Calculated properties

crystal	symmetry	case	theory	remark	result	experiment
fluorite-type CoSi2	-	(111) surface, thickness t = 15.5 Å	GGA-PBEsol	doubtful: it includes the strain energy of another functional's geometry	surface energy 1.67 J/m2	-
ordered YSc0.5In0.5N2	R-3m, #166	(11-20) surface, thickness t = 6.7 Å	GGA-PBE	-	theoretical smallest direct gap 1.051 eV	-
LuNi2B2C	I4/mmm, #139	-	DFT-LDA	-	volume 10.0 Å³/atom	-
ordered Ga0.5Al0.5N	P3m1, #156	-	GGA-PBE	-	volume 11.2 Å³/atom	-
ordered Sn0.5Ge0.5Se2	-	free-standing 2D crystal	GGA-PBE	doubtful: it includes the strain energy of another functional's geometry	formation energy -0.21 eV/atom	-
Hg2ZnS2Se	P3m1, #156	(11-20) surface, thickness t = 10.4 Å	r2SCAN+D3(BJ)-ATM	-	electron affinity 4.76 eV	-
alpha-Co	P63/mmc, #194	(0001) surface, thickness t = 5.9 Å	GGA-PBE	doubtful: it includes the strain energy of another functional's geometry	surface energy 2.15 J/m2	Co (β (HCP), P63/mmc): mean surface energy = 2.1 J/m²
SbNbS4	P2/m, #10	free-standing 2D crystal, 2 monolayers	r2SCAN+D3(BJ)-ATM+SOC	-	density of states within about 0.2 eV of the Fermi level 0.171 states/eV per atom	-
Ta3NbC3	R3m, #160	-	GGA-PBE	-	density of states within about 0.4 eV of the Fermi level 0.321 states/eV per atom	-
ordered Ga0.5Al0.5Sb	P-4m2, #115	-	HSE06@PBE	-	theoretical smallest direct gap 1.292 eV	-
GdZnSi	P-6m2, #187	(11-20) surface, thickness t = 8.2 Å	GGA-PBEsol	-	density of states within about 0.2 eV of the Fermi level 0.823 states/eV per atom; spin polarisation near the Fermi level -6.43 %; largest spin moment on one atom 6.852 μB	-
Al3InGa2N6	P1, #1	Fe_{Al} (site 2 of 3), 1 out of 9	HSEsol	-	theoretical widest gap near the Fermi level 3.146 eV; theoretical gap between filled and empty levels 3.146 eV; net spin moment of the cell 5 μB; largest spin moment on one atom 3.764 μB	-